{"formula": "hydroxylated m-HfO2(-111) surface with terminal OH, bridging OH and H2O coverages of 2.3, 2.3 and 2.3 nm⁻²", "case": "surface Hf atom (bonded to 6 O; 2.3 Å below the adsorbate-free surface's top heavy atom) beside intact adsorbed hexafluoroacetylacetone (enol), surface coverage 0.76 nm⁻²", "xc": "r2SCAN on r2SCAN+rVV10 geometries", "remark": "at best metastable, as a reacted form is lower; a bond of the surface opens", "Bader effective charge of hafnium in the ground state [e]": 2.62, "Bader charge on Hf in the core-hole state, including the charge of the hole [e]": 2.76}
{"formula": "TiN(001)/m-HfO2(010)/TiN(001) stack", "case": "Hf atom (bonded to 4 O at 2.04 to 2.17 Å, 1 C at 2.07 Å and 1 N at 2.32 Å; bonded to the added C; 2.3 Å into the monoclinic HfO2(010) from the electrode's outer plane) at interstitial C (2.1 Å into the monoclinic HfO2(010) from the electrode's outer plane) in a stack", "xc": "r²SCAN", "remark": "one small model of the interface; the stack has a lower, rebuilt form; includes a wider rearrangement of the stack; atoms move off their sites", "Bader atomic charge Q_B(Hf) in the electronic ground state [e]": 2.48, "core-hole-induced increase in on-site electron occupation for bands within about 1 eV of E_F": 0.24}